Simulation summary

| compound | symmetry | theory | result |
|---|---|---|---|
| Rb₂SiSb₂ | Ibam | HSE06 | elastic Debye temperature 144.0 K |
| Co2PtNi8 | C2/m | MACE-MPA-0 (machine-learned potential) | lowest optical phonon at the zone centre (negative if imaginary) 118.5 cm⁻¹ |